Ba2Ge2Te5 (Pna2_1), Sb_{Te} center, Wyckoff site 4a, (x, y, z) = (0.06, 0.68, 0.95), atomic chemical potentials minimizing the defect formation energy by r2SCAN+rVV10 with HSE06 band edges -> ΔEf(q = +1) with the Fermi energy at the VBM 1.27 eV, ΔEf(q = 0) with the Fermi energy at the VBM 0.88 eV, ΔEf(q = -1) with the Fermi energy at the VBM 1.45 eV
ZnInGaO4 (R3m), Sr on In's site by DD-RSH-CAM (remark: further charges may be stable) -> E_ZPL (electron capture, initial charge 0) 2.81 eV, relaxation energy E_rel (electron capture, initial charge 0) 1.21 eV, avg. phonon energy (e⁻ capture at q = 0) 43 meV, lower bound on the HR factor for electron capture at charge 0 28.0, classical energy barrier to non-radiative electron capture by the defect in charge state 0 0.53 eV, emission peak energy for radiative electron capture in charge state 0 1.60 eV
Cu2CdSiSeS3 (Cm), Cr_{Cu} center by r2SCAN with HSE06 band edges (remark: further charges may be stable) -> unpaired-spin count for q = +1 4, unpaired-spin count for q = 0 5
Ca5Ag3 (I4/mcm), (001) surface, ending in Ag over 2 Ca and, on the other side, ending in 2 Ca over CaAg2 by DFT (r2SCAN) -> average surface energy 0.56 J/m², mean tensile surface stress averaged over in-plane directions -0.3 N/m
LiGeSe2 (P-1), Se vacancy, site 2i at 0.24 0.02 0.75, in the growth that favours it most by r2SCAN with HSE06 band edges (remark: further charges may be stable) -> defect formation enthalpy with the Fermi energy at midgap 0.42 eV
α-La2W2O9, Zr_{La} center, 2i site at (0.34, 0.85, 0.74), under the growth conditions most favorable for the defect by r2SCAN with HSE06 band edges (remark: further charges may be stable) -> ΔEf(q = +1) with the Fermi energy at the VBM -2.09 eV, ΔEf(q = 0) with the Fermi energy at the VBM 1.51 eV
LaCuZr2N4 (Cmcm) by DFT (r2SCAN) -> ΔE_hull 0.0 meV atom⁻¹, cohesive energy Ec 6.28 eV/atom, density 7.09 g cm⁻³
molybdic oxide (Pna2_1), F_{O} center, 4a position with (x, y, z) = (0.2, 0.29, 0.46) by r2SCAN with HSE06 band edges (remark: further charges may be stable) -> unpaired-spin count for q = +1 0.00, unpaired-spin count for q = 0 1